Computed values

formula, space group, case, method, remark, result
intermetallic Ta2CrIr, "P4/mmm, no. 123", at 4 GPa, r²SCAN, -, "near-Fermi-level density of states (DOS, window half-width ≈ 0.2 eV) 0.642 states/eV per atom; Fermi-surface average of vF 3.988 10⁵ m/s"
In7As2Sb5, "R3m, no. 160", +1.5% uniaxial strain along [11-20], PET-MAD-S 1.6 (machine-learned potential), -, cell volume per atom 33.2 Å³/atom
intermetallic WMo5, "Cmmm, no. 65", -, SevenNet-l3i5 (machine-learned potential), -, enthalpy of formation -0.02 eV per atom
intermetallic MoIr2Al, "P4/mmm, no. 123", -, MACE-MPA-0 (machine-learned potential), -, lowest zone-center optical phonon frequency (negative if imaginary) 99.24 cm⁻¹
Sn3SSe5, "R3, no. 146", -, r2SCAN+D3(BJ), -, enthalpy of formation -0.47 eV per atom
Ga3AlN4, R3m, -, PET-OMat-S (machine-learned potential), -, cell volume per atom 11.5 Å³/atom
Cu2HgSiSe2Te2, Fmm2, -, PBEsol+D3(BJ), -, "near-Fermi-level density of states (DOS, window half-width ≈ 0.2 eV) 0.084 states/eV per atom"
delafossite PdCoO2, "R-3m, no. 166", +2.4% shear strain between [11-20] and [0001], OFR2, -, "near-Fermi-level density of states (DOS, window half-width ≈ 0.2 eV) 0.164 states/eV per atom; Fermi-surface average of vF 5.163 10⁵ m/s"
K4H4TeS3, "P1, no. 1", -, LDA, doubtful: it includes the strain energy of another functional's geometry, enthalpy of formation -0.71 eV per atom
intermetallic Zn4AuCu, "P4/mmm, no. 123", on the lattice of Pd4AuCu, PBEsol, -, computed band gap 0.00 eV
Cs4SSe, R-3m, -, PBEsol, without LO-TO splitting, maximum zone-center phonon frequency (no LO-TO splitting) 151 cm⁻¹
Zr3PdAl3Ge2 (zirconium palladium aluminum germanide), "P-62m, no. 189", -, r²SCAN, -, "near-Fermi-level density of states (DOS, window half-width ≈ 0.2 eV) 0.681 states/eV per atom"
ordered Al0.5Ga0.5Te, "Cm, no. 8", -, rVV10, without LO-TO splitting, maximum zone-center phonon frequency (no LO-TO splitting) 357 cm⁻¹
cubic distrontium silicide, "Fm-3m, no. 225", "+1.6% biaxial strain in the (001) plane, other dimensions held", CHGNet 0.3.0 (machine-learned potential), -, E(ε) − E(0) 4.370 meV atom⁻¹; ⟨σ∥⟩ (tension positive) 1.191 GPa
LaNaS2, R3m, -, HSE06, -, enthalpy of formation -1.97 eV per atom
Ca2Hf3O8, C2/m, -, MACE-MPA-0 (machine-learned potential), -, B0 118 GPa